Computed values

According to HSE06, the point defect Co_Si in 4H-silicon carbide (most stable geometry for each charge state) (remark: not checked against measurements) has a change in formation energy at a hydrostatic volume change of -1.5% (charge 0) of 31 meV, a change in formation energy at a hydrostatic volume change of +1.5% (charge 0) of -35 meV, a change in formation energy at -2% biaxial strain in the (001) plane (charge 0) of -104 meV, a change in formation energy at +2% biaxial strain in the (001) plane (charge 0) of 30 meV, a change in formation energy at -1% strain under uniaxial stress along [100] in the most favourable orientation (charge 0) of -20 meV and a change in formation energy at +1% strain under uniaxial stress along [100] in the most favourable orientation (charge 0) of 8 meV.